Computed values

| Formula | System | Method | Remark | Initial-state energy relative to the isolated neutral site and gas-phase HCl [eV] | ΔE_TS vs. neutral site + HCl(g) [eV] | Energy of the final state with respect to the neutral site plus free HCl [eV] |
|---|---|---|---|---|---|---|
| O vacancy close to the Si(001)/SiO2 interface | 0.1 Å into the Si from interface 1, total charge 0, reaction: Si-Si + HCl → Si-Cl + H-Si | RPBE | one path at one site in one model; not checked against measurements | 0.46 | 1.63 | 1.10 |
| regular Si-O bond near the interface of HfO2/SiO2 on a Si0.75Ge0.25(001) layer strained to Si | 0.5 Å into the amorphous SiO2 from interface 1, the upper (001) face of Si0.75Ge0.25 against SiO2, total charge 0, reaction: Si-O + HCl → Si-Cl + H-O | RPBE | one path at one site in one model; not checked against measurements | 1.31 | 2.00 | 1.60 |